DFT results

Formula; Symmetry; Method; Remark; Formation energy [eV/atom]; lab value
Sn5CdSe6; C2/m, monoclinic; MACE-MPA-0 (machine-learned potential); -; -0.44; -
PbTl2Se2O8; R-3m; HSE; -; -0.87; -
Hf3Zr2N4; C2/m, monoclinic; r²SCAN; -; -1.81; -
La3CuTiS7; P6_3, hexagonal; r²SCAN; -; -2.05; -
rutile-type IrO2; -; RPA@r²SCAN; -; -0.80; formation enthalpy -249.4 kJ/mol, or -0.8615 eV/atom
Co2SbO6; P-31m, trigonal; r²SCAN; -; -1.33; -
TiMo5NiPt; Pmm2, orthorhombic; r²SCAN; -; -0.12; -
HfAuZn4; P6/mmm, hexagonal; OFR2; -; -0.23; -
BaTi2SnO6; P4/mmm, tetragonal; HSE; doubtful: it includes the strain energy of another functional's geometry; -2.76; -
La3Sn4Ge2; C2/m, monoclinic; r²SCAN+SOC; -; -0.64; -
TaNbV2C3; R3m, rhombohedral; MACE-MPA-0 (machine-learned potential); -; -0.49; -
BaLuLiTe3; P21/m; GGA-PBEsol; -; -1.40; -
K3Na2AuO2Te; P-4m2, tetragonal; SevenNet-0 (machine-learned potential); -; -1.07; -
Cu4Co8Sn3Si; R-3m; r²SCAN; doubtful; 0.13; -
NaAg2AlH6; Fm-3m, cubic; PBEsol+D3(BJ); doubtful: it includes the strain energy of another functional's geometry; 0.35; -
BaPd5; P6/mmm, hexagonal; r²SCAN; -; -0.37; -
CdHg3STe3; Pmm2; r²SCAN; -; -0.29; -
Mg2Sn2PAs3; Amm2; PBEsol+D3(BJ); doubtful: it includes the strain energy of another functional's geometry; -0.15; -
SrGeCl6; R-3m, rhombohedral; DFT-LDA; doubtful: it includes the strain energy of another functional's geometry; -1.56; -
TiRuCN; R3m, rhombohedral; r²SCAN; -; -0.56; -
SrHfGe2O6; F-43m, cubic; HSE; -; -2.25; -
Rh5Co; P-3m1, trigonal; r²SCAN; doubtful: it includes the strain energy of another functional's geometry; 0.03; -
Ag2SiSSe2; Cmc21; r²SCAN; -; -0.36; -
Rb2Li2ZrSe4; C222, orthorhombic; GGA-PBEsol; -; -1.28; -